Calculated properties

formula; space group; case; functional; result
Co₄Hf₃V intermetallic; Im3̄m; -; DFT-PBEsol; magnetic moment 0.62 Bohr magnetons per atom
silver bismuth sulfide (AgBi₃S₆); P1̄; -1.6% uniaxial strain along [010]; DFT (r2SCAN); mean atomic volume 24.8 Å^3/atom
magnesium titanium indium nitride (MgTi₄InN₂); P6̄m2; -; DFT (LDA); calculated band-gap energy 0.00 eV
CdPSeS₂; C2/m; -; rVV10; m_e* 0.21 m_e